## YSc2AlN4 (I4/mmm)
r²SCAN+SOC results
calculated E_g^dir: 0.747 eV

## cubic PbF2 (Fm-3m)
GW (G0W0@PBE) results
calculated VBM–CBM gap: 6.5 eV
measured: band gap 5.0 eV (CaF2 type, approximate)